First-principles data

When orthorhombic SnSiN2 [Cmce, orthorhombic] is calculated with DFT-r2SCAN, the DOS effective mass of electrons mde is 0.50 mₑ, the electron effective mass in the lightest direction is 0.22 mₑ, the largest principal value of the conduction-band effective mass tensor is 1.13 mₑ, the energy separation to the next conduction band at the CBM is 1.07 eV, the hole DOS mass is 2.51 mₑ and the smallest principal effective mass of holes is 0.51 mₑ.
In experiments on GaPt (P213), the superconducting temperature is 1.74 K (B20). We ran isotropic Eliashberg theory in PBEsol on FeSi-type GaPt and found that its isotropic Eliashberg Tc is 0.0 K.
We ran r²SCAN+rVV10 on ThTe3 [P21/m] and found that its hole effective mass in the heaviest direction is 1.83 mₑ, its energy separation between the highest and second-highest valence bands at the VBM k-point is 0.11 eV, its minimum CB to CB+1 separation ΔE_min around the CBM is 0.19 eV, its minimum VB1–VB2 splitting over states near the VBM is 0.00 eV and its average effective mass of the heavier carrier is 1.18 mₑ.
When tetragonal MgAgLiI4 [I-4, tetragonal] is calculated with DFT-HSE06, the theoretical smallest direct band-gap energy Eg,dir is 4.11 eV.
When HT-CuCN [R3m] is calculated with DFT-HSE06, the theoretical smallest direct band-gap energy Eg,dir is 4.07 eV.
We ran DFT-r2SCAN on monoclinic Hg5Cl4 [C2/m, monoclinic] and found that its density is 7.42 g/cm^3, its formation energy ΔEcp relative to the most competing phases is 11 meV atom⁻¹ and its cohesive energy is 1.45 eV/atom.
We ran vdW-DF-cx on hexagonal TaSnS2 [P6_3/mmc, hexagonal] and found that its ΔEf is -0.94 eV/atom.
We ran DFT-r2SCAN on rhombohedral Cu4CsP2 [R-3m, rhombohedral] and found that its theoretical bandgap energy is 0.00 eV.
We ran optB86b-vdW on trigonal SnSiP [P-3m1, trigonal] and found that its density is 4.34 g/cm^3, its formation energy ΔEcp relative to the most competing phases is 61 meV atom⁻¹ and its N(EF) is 0.35 per eV per atom.
We ran DFT-r2SCAN on rhombohedral HfHF3 [R-3m, rhombohedral] and found that its theoretical smallest direct band-gap energy Eg,dir is 3.17 eV.
When tetragonal In2Zn2N3F [P-4m2, tetragonal] is calculated with r²SCAN+rVV10, the theoretical bandgap energy is 0.50 eV.
When rhombohedral CuMg2CaLi6 [R-3m, rhombohedral] is calculated with DFT-r2SCAN, the ω_max(Γ) without LO-TO splitting is 379 1/cm, the wavenumber of the softest optical phonon is 74 1/cm and the Ca vibrational wavenumber (in phase with its own images) is 108 1/cm.
When rhombohedral Ca2O3H2 [R-3m, rhombohedral] is calculated with the Bethe-Salpeter equation (on r²SCAN's bands), the lowest singlet exciton binding energy from the Bethe–Salpeter equation is 0.624 eV, the splitting between the lowest singlet and the lowest bright exciton is 0.000 meV, the energy difference ΔE between the first non-dark singlet state and the lowest singlet state is 0.000 meV, the first bright exciton's total oscillator strength is 5.10 per nm³, the polarization-maximized oscillator strength of the lowest bright excitonic transition is 7.6 per nm³ and the exciton singlet–triplet splitting is 117.5 meV.
We ran r²SCAN+rVV10 on orthorhombic Bi2Zr3Sb [Cmcm, orthorhombic] and found that its width of the photon-energy range with indefinite permittivity is 0.00 eV, its C* (CIE L*C*h) is 3, its L* is 76, its colour coordinate a* is 0.00, its b* color value (+ yellow, − blue) is 3 and its minimum plasma energy over polarizations is 2.18 eV.
We ran DFT-r2SCAN on ZrSiS [R-3m] and found that its ΔEf is -1.13 eV/atom.
We ran DFT-r2SCAN on ZrI2 [Pmn21] (remark: or more) and found that its largest principal value of the conduction-band effective mass tensor is 50 mₑ.
When orthorhombic Sn3InBa4 [Pmm2, orthorhombic] is calculated with DFT-r2SCAN, the atomic volume is 40.5 Å^3/atom.
We ran DD-r²SCANH with spin-orbit coupling on monoclinic BeSrF4 [P2_1/c, monoclinic] and found that its minimum direct energy gap less the fundamental gap with the dielectric-dependent hybrid DD-r²SCANH is 0.01 eV.
When orthorhombic TaO5P [Pnma, orthorhombic] is calculated with an independent-particle absorption spectrum (r²SCAN, shifted to HSE06's gap), the birefringence at 589 nm is 0.059, the n at 589 nm is 1.83 and the theoretical absorption onset offset E_onset − Eg is 0.04 eV.
We ran DFT-r2SCAN on rhombohedral K2IO6N [R3, rhombohedral] (remark: without LO-TO splitting) and found that its highest phonon wavenumber at q = 0 (without LO–TO splitting) is 1374 1/cm.
When cubic AlNaFr2I6 [Fm-3m, cubic] is calculated with r²SCAN+rVV10, the atomic volume is 40.6 Å^3/atom.
We ran r²SCAN+D4 on Bi3CdO5I [P-1] and found that its atomic volume is 19.3 Å^3/atom.
We ran the Bethe-Salpeter equation (on r²SCAN's bands) on CsSnF3 [R3m] (gap: HSE06) and found that its lowest singlet exciton binding energy from the Bethe–Salpeter equation is 0.843 eV, its splitting between the lowest singlet and the lowest bright exciton is 0.000 meV, its first bright exciton's total oscillator strength is 4.49 per nm³, its polarization-maximized oscillator strength of the lowest bright excitonic transition is 6.7 per nm³ and its exciton singlet–triplet splitting is 924.6 meV.
We ran DFT-HSE06 on rhombohedral MgB2N2 [R-3m, rhombohedral] and found that its theoretical smallest direct band-gap energy Eg,dir is 5.58 eV.
We ran DFT-r2SCAN on orthorhombic WSc2O6 [Pbcn, orthorhombic] and found that its ΔEf is -3.21 eV/atom.
We ran the Bethe-Salpeter equation (on r²SCAN's bands, from G0W0's gap) on beta-InCl (gap: G0W0) and found that its theoretical optical gap (first bright exciton, based on the G₀W₀ band gap) is 3.01 eV.
When Li3Pd4Pb [P4/mmm] is calculated with DFT-r2SCAN, the density is 9.22 g/cm^3, the formation energy ΔEcp relative to the most competing phases is -7 meV atom⁻¹, the cohesive energy is 3.43 eV/atom and the N(EF) is 0.28 per eV per atom.
When monoclinic AlRbSiTe4 [C2/c, monoclinic] is calculated with r²SCAN+rVV10, the atomic volume is 40.4 Å^3/atom.
We ran DFT-r2SCAN on rhombohedral Al6Ga [R-3m, rhombohedral] and found that its net spin moment is 0.00 μB/atom.
We ran r²SCAN+rVV10 on monoclinic Ag3KSe2 [C2/m, monoclinic] and found that its DOS effective mass of electrons mde is 0.15 mₑ, its electron effective mass in the lightest direction is 0.13 mₑ, its largest principal value of the conduction-band effective mass tensor is 0.21 mₑ, its energy separation to the next conduction band at the CBM is 1.36 eV, its hole DOS mass is 2.04 mₑ and its smallest principal effective mass of holes is 0.29 mₑ.
We ran DFT-r2SCAN on Sr6CaH12Br2 [P-6] and found that its high-frequency dielectric constant ε∞ is 3.82, its frequency of the softest optical mode at the Brillouin-zone center is 56 1/cm, its maximum zone-center phonon frequency with LO-TO splitting is 1086 1/cm and its mean polar phonon frequency is 104 1/cm.
We ran r²SCAN+rVV10 on LaCl2 [I4/mmm] and found that its theoretical bandgap energy is 0.00 eV.